Compound & Case & Functional & Remark & Result \\
\hline
first transition state in the aqueous cleavage of the Hf-O bond of Hf(OH)3-OHf(OH)3 (a cluster model of HfO2) by acetic acid & 3 further explicit waters, etchant at 1 mol/L, a path on which the metal first binds the new group; at this point: Hf-O forms & ωB97M-V/SMD//B3LYP-D4 & - & Wiberg index of the scissile Hf–O bond to the leaving group 0.52 \\
amorphous Ga-Zn oxide (Ga:Zn = 1:2) & random O atom, defect-free & r2SCAN with half a core hole & such values missed their lab check; a learned potential made the glass & mean O K-edge onset energy of the 11 sites coordinated by 1 Ga and 2 Zn (at a cross section of 0.25 Mb, 1 eV broadening, aligned to the experimental ZnO peak) 532.20 eV; mean O K-edge onset energy of the 18 sites coordinated by 1 Ga and 3 Zn (at a cross section of 0.25 Mb, 1 eV broadening, aligned to the experimental ZnO peak) 532.51 eV; mean O K-edge NEXAFS onset of the 6 sites having 4 Zn as bonded neighbours (threshold of 0.25 Mb, spectra broadened by 1 eV and calibrated to the experimental peak of ZnO) 532.02 eV; mean O K-edge centroid energy for 56 sites (528–548 eV window, 1 eV broadening, calibrated against the experimental ZnO peak) 539.03 eV; O K-edge XANES centroid energy (min. of 56 sites, range 528–548 eV, broadening 1 eV, calibrated to the expt. ZnO peak) 538.59 eV; highest O K-edge XAS centroid among 56 sites (528–548 eV window, 1 eV broadening, aligned to the experimental peak of ZnO) 539.52 eV \\
F/Pd(111) with 30.5 F atoms nm⁻² adsorbed on the originally clean surface & reaction 1/2 F2(g) → F(surface), 0.79 nm² surface cell & r2SCAN+rVV10 & this method missed its lab check; a rebuilt layer, which a real surface needn't reach; its electronic state is in doubt; r2SCAN+rVV10's magnetism here may be an artefact & average reaction energy from zero to this coverage -2.13 eV; mean energy change of the reaction on going from 22.9 nm⁻² to this coverage -2.06 eV \\
adsorbate-free cubic-phase TaN(100) with structural distortion & C atom (bonded to 2 O and C, and to N of the surface) of intact adsorbed EtCOOH, adsorbed at an areal density of 0.65/nm² & RPBE ΔSCF on r2SCAN+rVV10 geometries & its lab check passed, but had no case like this; the thin slab distorts; the surface is metastable, as it has a lower form; the slab is probably too thin, so it may be 0.4 eV off; at best metastable, as a reacted form is lower & C 1s core-level binding energy relative to E$_{F}$ (calibrated against one experimental peak) 288.74 eV \\
reaction Al(dmap)* → Al* + dmap* on Al-terminated Ni2Al3(10-11) & dmap: 1-dimethylamino-2-propoxide & rev-vdW-DF2 & DFT didn't follow the whole path & d$_{TS}$(Al-N), breaking bond 3.06 Å; absolute value of the transition-state imaginary frequency, frozen slab 24 cm-1; net atomic Bader charges summed over the adsorbate in the transition state -0.82 e; ZPE correction to the forward barrier -0.06 eV \\
C$_{2}$H$_{4}$ on the bare nickel (111) surface & intact molecule, surface coverage 1.20 nm^-2 & rev-vdW-DF2 & the same calculation in r2SCAN+rVV10 missed its lab check & adsorption energy (negative if bound) -1.10 eV \\
polar orthorhombic HfO$_{2}$ (space group 29) with cation-site Sc at 12.5% and compensating O vacancies on 3.12% of the O sublattice & (001)-oriented film at -2% epitaxial strain, biaxial, one Hf$_{28}$Sc$_{4}$O$_{62}$ special quasirandom structure, uniform switching in which polar layers become spacers and vice versa & r2SCAN+rVV10 & this method missed its lab check; real films switch at far lower fields & theoretical intrinsic coercivity from the steepest slope of the polarization-reversal path, forward 12.3 MV/cm; intrinsic coercive field from max. dE/dP along the path, backward switching 12.0 MV/cm \\
second intermediate in the aqueous cleavage of the Ge-O bond of Ge(OH)3-OSiH3 (a cluster model of SiGe's oxide) by water & 2 further explicit waters, in pure water, associative path; at this point: adduct & ωB97M-V/SMD//B3LYP-D4 & - & Wiberg index of the scissile Ge–O bond to the leaving group 0.56; IAO atomic charge at the Ge centre 1.72 e; q$_{IAO}$(leaving O) -1.02 e \\
reaction CH3C(C)C(C)CH3* → 2 CH3CC* on Ru/Si-terminated CsCl-type RuSi(110) precovered with 14.4 Si per nm² & surface cell area 0.97 nm² & r2SCAN+rVV10//rev-vdW-DF2 & not checked against measurements; the surface itself rearranges; the layer rearranges into a higher form than its reference, and a lower one may exist & reaction energy with each species adsorbed separately 1.37 eV \\
α-quartz SiO$_{2}$(10$\bar{1}$0) with a vicinal silanol density of 7.6 nm⁻² & etch step (*O)3SiF + HF(g) + HF(g) → (*O)2SiF2 + *OH + HF(g) (HF breaking the Si-O back bond, with a second HF as the proton's relay), 1.31 nm² surface cell & r2SCAN+rVV10 & the reference surface relaxed to a lower form & ΔZPE‡ (relative to the adsorbed state) -0.08 eV; ZPE correction to E$_{TS}$ (referenced to the separated reactants) 0.09 eV; zero-point vibrational energy (ZPVE) correction to the coadsorption energy of the two unreacted molecules 0.17 eV; ZPE(separated products) − ZPE(separated reactants) 0.10 eV \\
arsenic vacancy near the interface between Al$_{2}$O$_{3}$ and In-terminated InAs(001) & 8.2 Å into the InAs from interface 2, the lower cation-terminated (001) face of InAs against Al2O3, at a site bonded to 4 In & hybrid DFT (HSE06) & one site in one model; one charge is only metastable; this method missed its lab check; includes rebonding & ΔQ (+3/+1) 19.3 amu^½ Å \\
4H-SiC & complex of a Cl-for-C substitution and a vanadium-for-Si substitution, 4H polytype, charge -1, spin 3/2, on the hexagonal site of C and the hexagonal site of Si, about Cs symmetry, nucleus: Cl with 2 Si at 2.19 to 2.20 Å and 1 V at 2.34 Å, part of the defect, 2.34 Å from the atom with the most spin & DD-PBE0 on HSE06 geometries & the isotropic part lacks core polarization & isotropic part of the ³⁵Cl hyperfine interaction 6.68 MHz; anisotropic ³⁵Cl hyperfine parameter b (A∥ = a + 2b) 0.67 MHz \\